Within PBEsol, Cr substituting for Co in CoOsF6 (R-3) (1 in 4) is found to have a calculated highest occupied to lowest unoccupied eigenvalue gap of 0.000 eV.